Computed values

Crystal  Symmetry  Case  Theory  Remark  Result
wurtzite GaN  -  Si substituting for N, neutral, 1 unpaired electron  r²SCAN + T-matrix  not checked against measurements; leaves out scattering by the defect's spin or reorientation; the change in the bonds probably reaches beyond the atoms calculated  lowest resonant phonon-scattering frequency (sharp or broad, from the scattering phase shifts) 3.3 THz
aqueous oxidation of the Si-Si bond of SiH2(OH)-SiH2BH3⁻ (a cluster model of boron-doped silicon) by peracetic acid  -  3 further explicit waters, etchant at 1 mol/L, a second alternative to the lowest path found, one-step oxidation  ωB97M-V/C-PCM//B3LYP-D4  this method missed its lab check  Gibbs energy barrier at 25 °C (largest rise from the reactants or any minimum reached first) 103.7 kJ/mol
amorphous In-Ga-Zn-O (In:Ga:Zn = 1:4:1)  -  O atom (bonded to 3 Ga; 2.94 Å from the defect) at an O vacancy holding two H (charge 0; as two H on metals; the missing O was bonded to 2 Ga and 1 Zn; nearest metals Ga at 1.8 Å, Ga at 2.4 Å, Zn at 2.6 Å, Ga at 3.0 Å and Ga at 3.6 Å)  LAK on r²SCAN geometries  such values missed their lab check; a learned potential made the glass; includes a lasting rearrangement of the glass  quadrupole coupling C_Q of ¹⁷O 4.36 MHz
alpha-Al2O3  R-3c, No. 167  defect pair of Mg substituting for Al and Zr substituting for Al, charge +1, spin 1/2, about C1 symmetry, nucleus: Al with 6 O at 1.85 to 1.95 Å, 3.28 Å from the atom with the most spin  DFT-HSE06  the isotropic part lacks core polarization  principal ²⁷Al hyperfine value (smallest in size) -7.78 MHz; principal ²⁷Al hyperfine value (middle in size) -9.46 MHz; principal ²⁷Al hyperfine value (largest in size) -9.95 MHz
bixbyite Sc2O3  -  defect pair of F substituting for O and Zr substituting for Sc, in its lowest form at each charge  DFT-HSE06  the supercell may bias an open shell's anisotropy; not checked against measurements  change in formation energy at a hydrostatic volume change of -1.5% (charge -1, Fermi level at the valence band top) 168 meV; change in formation energy at a hydrostatic volume change of +1.5% (charge -1, Fermi level at the valence band top) -168 meV; change in formation energy at -2% biaxial strain in the (001) plane in the most favourable orientation (charge -1, Fermi level at the valence band top) 184 meV; change in formation energy at +2% biaxial strain in the (001) plane in the most favourable orientation (charge -1, Fermi level at the valence band top) -353 meV; change in formation energy at -1% strain under uniaxial stress along [110] in the most favourable orientation (charge -1, Fermi level at the valence band top) 19 meV; change in formation energy at +1% strain under uniaxial stress along [110] in the most favourable orientation (charge -1, Fermi level at the valence band top) -86 meV
a shorted capacitor of wurtzite Al0.67Sc0.33N (0001) between Ti-ended TiN(111) electrodes  -  8 cation planes thick, ordered alloy with zigzag chains of the rarer cation, rock-salt TiN strained to fit the film, abrupt single-domain model, with Pt in place of the metal of the electrode's first plane at its top interface, polarized toward the top interface  HSE06 band edges on the r²SCAN+rVV10 line-up  this method missed its lab check; the electrode is strained by up to 5.6%; an electrode reconstructed  electron barrier (interface that the polarization points away from) 1.03 eV; electron barrier (interface that the polarization points toward) 2.67 eV; hole barrier (interface that the polarization points away from) 3.26 eV; hole barrier (interface that the polarization points toward) 1.61 eV
MgO  Fm-3m  B on Mg's site next to Sc on Mg's site, charge +1, Cs symmetry, atom: the defect's B, with 3 O and 3 Mg as neighbours  DFT-r2SCAN  -  on-site force constant (stiffest axis, with all other atoms held) 19.3 eV/Å²; on-site force constant (middle axis, with all other atoms held) 17.5 eV/Å²; on-site force constant (softest axis, with all other atoms held) 16.5 eV/Å²
m-HfO2(-111) surface, modified from bare by replacing O with 2 Cl (0.8 nm⁻²)  -  recoil ejection of HfCl from the surface, kick along the outward normal to the group HfCl as a whole with ligands that it shared with its neighbours, which has 5 Hf-O, 1 Hf-Cl and 1 Cl-Hf bonds to the surface and whose Hf lies 1.77 Å below the highest atom, 1.31 nm² cell at 0 K  RPBE on r²SCAN geometries  not checked against measurements  frozen-atom removal energy (to take neutral HfCl far away with every atom frozen) 18.68 eV
the reaction H2* → 2 H* on Al/Rh-terminated RhAl(110) precovered with 4.9 I per nm²  -  1.01 nm² cell  harmonic transition-state theory on r²SCAN+rVV10//rev-vdW-DF2  the same calculation in rev-vdW-DF2 missed its lab check on clean surfaces' barriers  log10 of the forward rate constant in s⁻¹ (200 °C) 13.0; log10 of the forward rate constant in s⁻¹ (300 °C) 13.1; log10 of the forward rate constant in s⁻¹ (400 °C) 13.1; log10 of the backward rate constant in s⁻¹ (300 °C, per site at unit coverages) 7.3; log10 of the reaction probability per collision from the gas (300 °C, if the layer doesn't block it) -0.2
(11-20) face of 4H-SiC terminated by hydrogen  -  neutral As atom on Si's site, 1.07 nm² cell  rev-vdW-DF2//r²SCAN+rVV10  r2SCAN+rVV10 missed its lab check  segregation energy from the fifth atomic layer to the top atomic layer (negative if favourable) -0.81 eV; segregation energy from the fifth atomic layer to the second atomic layer (negative if favourable) 0.08 eV; segregation energy from the fifth atomic layer to the third atomic layer (negative if favourable) 0.02 eV; segregation energy from the fifth atomic layer to the fourth atomic layer (negative if favourable) 0.00 eV; segregation energy from the fifth atomic layer to the top atomic layer, with that site's H gone to the gas as ½ H2 (negative if favourable) -2.48 eV
amorphous In-Zn oxide (In:Zn = 5:1)  -  metal atom (of those within 4 Å) whose 1s level changes most at an O vacancy (charge +2)  HSE06 on r²SCAN geometries  such values missed their lab check, which had only other elements; a learned potential made the glass; some sites aren't minima in HSE06; some sites include a lasting rearrangement of the glass  size of the quadrupole coupling C_Q of ¹¹⁵In (mean over the 4 sites where it's bonded to 6 O) 237 MHz
a-InGaO (In:Ga = 1:2)  -  O atom (bonded to 3 In; 2.99 Å from the defect) at an O vacancy holding one H (charge -1; as H on metal; the missing O was bonded to 3 Ga; nearest metals Ga at 1.6 Å, Ga at 2.1 Å, Ga at 2.9 Å, In at 3.1 Å and In at 3.4 Å)  DFT-r2SCAN  such values missed their lab check; a learned potential made the glass; metals trap two of the electrons, and in HSE06 such forms are almost never as stable as charge +1; includes a lasting rearrangement of the glass  quadrupole coupling C_Q of ¹⁷O 5.51 MHz; field-gradient asymmetry η 0.52
amorphous InGaZn4O7 with an amorphous Al2O3 overlayer  -  O atom (bonded to 1 Al at 1.81 Å, 1 Ga at 1.92 Å and 2 Zn at 1.96 to 2.26 Å; 2.8 Å from the defect's centre; 0.3 Å into the amorphous Al2O3 from the interface) at an O vacancy with added N (charge -1; 0.9 Å into the amorphous InGaZn4O7 from the interface) in a stack  HSE06 ΔSCF  atoms' shifts narrowly missed their lab check; one small model of the interface  core-level O 1s binding-energy shift (relative to the mean line inside the amorphous Al2O3 without the defect) -0.53 eV
gaseous GaMe2(iPr-amd)  -  name: (N,N'-diisopropylacetamidinato)dimethylgallium  G0W0@ωB97X-D3(BJ)//ωB97X-D3(BJ)  -  binding energy of occupied level 1 (counted from the highest, with levels of like energy grouped) 7.8 eV
O vacancy with 2 La in place of 2 Hf beside it near the interface of amorphous HfO2 on monolayer MoS2  -  1.1 Å into the amorphous HfO2 from interface 1  HSE06+D3(BJ)  one site in one model  net spin moment (charge state 0) 0.00 μB
threefold-coordinated Si with two C and one O neighbours near the SiO2/3C-SiC(001) interface  -  0.8 Å into the 3C-SiC from interface 1, total charge 0, reaction: Si• + HF → Si-F + H  r²SCAN+rVV10  one path at one site in one model; the released atom ends up bonded, not free; not checked against measurements  forward barrier 1.49 eV
bilayer of MoSiGeN4 (N-Ge-N-Mo-N-Si-N from the bottom) on MoSiGeN4 (N-Si-N-Mo-N-Ge-N from the bottom) in AbBcBbA CbBaBbC stacking  -  sites lettered from the bottom, anions in capitals  rev-vdW-DF2  not checked against measurements  energy relative to AbBcBbA BaAcAaB stacking 30.24 meV per unit cell; interlayer spacing between the facing atomic planes 2.986 Å; interlayer shear mode of rigid layers 10.4 cm-1; interlayer breathing mode of rigid layers 27.0 cm-1
baddeleyite (ZrO2)  -  defect pair of C substituting for O and Nb substituting for Zr, charge -2, spin 1/2, on the O site with 4 Zr at a mean 2.21 Å, about C1 symmetry, nucleus: Zr with 7 O at 2.06 to 2.27 Å, 3.46 Å from the atom with the most spin  DFT-HSE06  hardly checked against measurements for such a metal; the isotropic part lacks core polarization  axial ⁹¹Zr hyperfine coupling b (A∥ = a + 2b) 0.25 MHz
an extra N atom in amorphous TaC  -  in one cell, at the highest saddle of the easiest endless path, with nearby atoms C 1.46, Ta 1.93, Ta 1.96, Ta 2.46 Å away, without zero-point energy  PBEsol on rescaled r²SCAN geometries  not checked against measurements; for H in metallic glasses such barriers are mostly above the measured ones; a learned potential made the glass  activation energy of permeation (per atom, from N2 gas) 1.77 eV
clean hexagonal La2O3(0001) surface after substitution of 1.7 O nm⁻² by 2 F each  -  1.20 nm² cell  HSE06//r²SCAN+rVV10  -  shift of the vacuum level from the unmodified surface (against the potential deep in the slab) 0.24 eV
YAl3N4  Cm  Au on Al's site, an ordered alloy, on the 2a site with 4 N neighbours at a mean 1.96 Å  DFT-HSE06  a charge may not be stable; the carriers may be the host's own; a further charge may be stable  highest stable charge 4 e
overlayer of Al2O3 on (001)-oriented In0.5Ga0.5As terminated by arsenic atoms  -  Al atom (bonded to 1 F at 1.78 Å and 4 O at 1.79 to 2.04 Å; bonded to the added F; 2.8 Å into the amorphous Al2O3 from the interface) at a regular As-As bond with added F (charge -1; 0.2 Å into the In0.5Ga0.5As from the interface) in a stack  DFT-HSE06  one small model of the interface; the alloy is an ordered stand-in; the passivant doesn't stay bonded at the defect  intrinsic-atomic-orbital (IAO) charge of Al (ground state) 1.38 e
CH3C(CH2)N(ads) → CH3CN(ads) + CH2(ads) on CoSi2(111) (Si termination, Si precoverage 16.1 nm⁻²)  -  1.12 nm² cell  RPBE//rev-vdW-DF2  -  activation barrier from the adsorbed reactant 2.00 eV; reverse activation barrier from the separately adsorbed products 0.61 eV; energy of the transition state less that on the clean surface, both relative to the gas 0.48 eV
Si(OSiH3)(OH)F-OSiH3 + 2 HF reaction (aqueous, Si-O cleavage, SiO2 cluster model)  -  3 further explicit waters, etchant at 1 mol/L, its parts already together, an alternative to the lowest path found, associative path  ωB97M-V/C-PCM//B3LYP-D4  this method missed its lab check  Gibbs energy barrier at 25 °C (largest rise from the reactants or any minimum reached first) 61.8 kJ/mol